Calculated properties

Compound, Space group, Method, Magnetization M [μ_B/atom]
Ti2ZnAl, P4/mmm, DFT (r2SCAN), 0.49